Calculated properties

Task: estimate the PBEsol result for PbGeSeS3 [P1, triclinic] (using the SnGeSeS3 cell parameters).
Answer: mean electron effective mass 0.20 m_e

Task: estimate the WC result for Hf3TiS8 [P2/m, monoclinic] (remark: doubtful).
Answer: mean electron effective mass 0.62 m_e